Q: What does r2SCAN on HSE06 geometries give for Al on C's site next to a vacancy of C in C (space group Fd-3m) (charge -2, spin 1/2, about C2h symmetry, nucleus: C with 4 C at 1.53 to 1.55 Å, 2.44 Å from the atom with the most spin, mean of 4 alike) (remark: in a test radical the isotropic part was over 25% off the all-electron value)?
A: The isotropic ¹³C hyperfine coupling a is 10.1 MHz and the axial ¹³C hyperfine coupling b (A∥ = a + 2b) is 2.02 MHz.